First-principles data

With PBEsol, we obtain for the (110) surface plane of GeN2Sr (I-42d, #122) (6.0-Å-thick slab) an ionization energy of 4.0 eV.

Calculations on AsClTe (P63mc, #186) with PET-OMat-S+D3(BJ) (machine-learned potential) yield an enthalpy of formation of -0.5 eV atom⁻¹.